We ran r2SCAN+rVV10 on rev-vdW-DF2 geometries on an ordered monolayer of the phosphonic acid C11H26NO3P (R-PO(OH)2 → RPO3H* + H*, R = 11-aminoundecyl, H* on a surface anion) on bare Cu2O(111) (4.84 molecules per nm², 3 per cell) (remark: not checked against measurements; a non-stoichiometric surface may be more stable; not every molecule is bonded to the surface; protons moved, so the layer isn't quite the equation's product; includes a rearrangement of the surface) and found that its SAM formation energy per molecule vs the unfunctionalized surface and gas-phase precursor (negative if exothermic) is -3.08 eV. We ran r2SCAN+rVV10 on rev-vdW-DF2 geometries on an ordered monolayer of the phosphonic acid C2H7O3P (R-PO(OH)2 → RPO3H* + H*, R = ethyl, H* on a surface anion) on pristine m-HfO$_{2}$(-111) (4.58 molecules per square nanometre, with 2 in the computational cell) (remark: not checked against measurements; a proton has passed between the heads, so the equation gives their average form) and found that its SAM formation energy per molecule vs the unfunctionalized surface and gas-phase precursor (negative if exothermic) is -3.17 eV.